formula; space group; system; functional; remark; CQ(¹¹⁵In) [MHz]; local spin population from Voronoi analysis [electrons]
bixbyite In2O3; Ia-3; As on O's site, charge +2, spin 1/2, about C1 symmetry, nucleus: In with 5 O at 2.09 to 2.24 Å and 1 As at 2.76 Å, 2.76 Å from the atom with the most spin; DD-PBE0 on HSE06 geometries; this charge is never the stable one; 226; 0.042
monoclinic HfO2; P21/c; In on Hf's site next to S on O's site, charge 0, spin 1/2, on the O site with 3 Hf at a mean 2.08 Å, about C1 symmetry, nucleus: In with 5 O at 2.07 to 2.38 Å and 1 S at 2.36 Å, part of the defect, 2.36 Å from the atom with the most spin; DD-PBE0 on HSE06 geometries; this charge is never the stable one; -258; 0.010
monoclinic InGaZnO₄; P2/m, monoclinic; N–vacancy complex (NO–VIn), Ga and Zn ordered in rows, charge -1, spin 1/2, on the In site with 6 O at a mean 2.19 Å and the O site with 1 Ga and 3 In at a mean 2.15 Å, about C1 symmetry, nucleus: In with 6 O at 2.08 to 2.31 Å, 3.11 Å from the atom with the most spin; PBEsol on HSE06 geometries; this charge is never the stable one; 170; 0.004